| Crystal | Space group | System | Theory | Ionization potential [eV] |
|---|---|---|---|---|
| CaNbO4 | P-1 | (100) surface, ending in O over O and Ca, from the bulk band edges | HSE06 | 7.9 |